Simulation summary

Compound  Case  Theory  Remark  Result
zinc-blende Ge0.5Si0.5  vanadium substituting for Ge, ordered structure, charge state -1, 2 unpaired electrons  hybrid DFT (HSE06)  from a small supercell, whose images affect the defect strongly  V–Si distance to the 4 nearest Si neighbors 2.44 Å; V–Si stretching force constant for the 4 nearest Si neighbors 8.2 eV/Å²
decomposition CH2OH* → HCHO* + H* over MnP-structured RhSi (011), Si termination, axes b < a < c  -  harmonic transition-state theory on optB88-vdW//rev-vdW-DF2  the same calculation in rev-vdW-DF2 missed its lab check on barriers  decadic logarithm of the forward rate coefficient in s⁻¹ at 200 °C 5.8; decadic logarithm of the forward rate coefficient in s⁻¹ at 300 °C 6.8; decadic logarithm of the forward rate coefficient in s⁻¹ at 400 °C 7.6; log10(k_rev/s⁻¹) at 300 °C, per site at unit coverages 3.0
bare W(110)  surface W atom (bonded to H and 10 W; level with the adsorbate-free surface's top heavy atom; one of 2 alike) beside the adsorbed product of the step EtSH → SEt* + H* (EtSH dissociates at a bond to H), coverage 0.88 per nm²  r²SCAN+rVV10  the product may have lower forms  r(W-H) 1.92 Å; smallest bond length d(W–W) 2.68 Å; upper end of the W–W bond-length range 3.16 Å
the gas-phase reaction HfCl3(OtBu) → HfCl3 + OtBu  -  a collision-limit estimate on r²SCAN-D4//PBE0-D3(BJ)  not checked against measurements  upper limit of log10 k∞ (k∞ in s⁻¹) at 200 °C -36.8; upper limit of log10 k∞ (k∞ in s⁻¹) at 300 °C -27.0; upper limit of log10 k∞ (k∞ in s⁻¹) at 400 °C -20.1
amorphous multicomponent oxide with In, Ga and Zn cations in a mole ratio of 10:1:1  Ga atom (bonded to 5 O; 3.44 Å from the defect) at interstitial H (charge +1; as a hydroxyl; nearest metals Zn at 2.2 Å, In at 2.5 Å, In at 2.6 Å, In at 2.7 Å and In at 2.9 Å)  DFT (r2SCAN)  such values missed their lab check; a learned potential made the glass  ⁷¹Ga quadrupolar coupling constant C_Q -11.7 MHz; EFG asymmetry parameter η 0.16
2D GeSe (monolayer, SnS prototype)  biaxial strain of -4%, optimized from a polar starting geometry  PBEsol with spin-orbit coupling  not checked against measurements  valence band maximum relative to the vacuum above (at 0.81 of the way from Γ to X) -3.552 eV; EC − E_vac,top at 0.86 of the Γ→Y path -3.386 eV
Ir adatom on I/Ir(111) at a precoverage of 2.9 I per nm²  1.03 nm² surface supercell  optB88-vdW//rev-vdW-DF2  the same calculation in rev-vdW-DF2 missed its lab check on clean surfaces  formation energy referenced to solid Ir 1.40 eV; adsorption energy penalty vs. the clean surface (positive = weaker binding) -0.34 eV
the gas-phase ion-pair formation e⁻ + ZnMe(NCO) → Zn(NCO)⁻ + CH3⁺ + e⁻  -  ωB97M-V//ωB97X-D3(BJ)  not checked against measurements  thermochemical threshold Eth(0 K) 10.83 eV
(100) HfF4  ligand transfer F* + Al(CH3)3 → CH3* + AlF(CH3)2, which hands CH3 to a top Hf atom (originally bonded to 6 F), surface unit cell of 1.52 nm²  HSE06-D3(BJ)//r²SCAN+rVV10  r2SCAN+rVV10 missed its lab check on barriers; a higher saddle may lie on the way  reaction barrier with respect to the adsorbed reactant 0.18 eV; energy of the TS referenced to the separated reactants -1.23 eV; barrier for the reverse step, starting from the adsorbed products 0.43 eV; largest cumulative energy rise from any state to a later one on the reaction and desorption pathway 1.81 eV
elementary step SiClF* + * → SiF* + Cl* on Mo3Si(110) with Si termination  -  rev-vdW-DF2  this method missed its lab check  ETS − EIS, with the adsorbed reactant as initial state 0.44 eV
O vacancy in amorphous Ga–Zn–O with a cation ratio Ga:Zn of 1:5  independent structural model 5 with 150 atoms  r²SCAN + transition-state theory  a learned potential made the glass; not checked against measurements  log10 D_eff [cm²/s] (T = 100 °C, EF = CBM, trapping at q = 0) -20.6; log10 D_eff [cm²/s] (T = 200 °C, EF = CBM, trapping at q = 0) -16.6; log10 D_eff [cm²/s] (T = 300 °C, EF = CBM, trapping at q = 0) -13.9; log10 D_eff [cm²/s] (T = 400 °C, EF = CBM, trapping at q = 0) -12.1
Ge-doped tetragonal ZrO2 (P42/nmc) with 3.12% of the cation sites substituted  stress-free, Zr31GeO64 SQS supercell, one configuration  DFT (LDA)  not checked against measurements  tr(ε∞)/3 5.57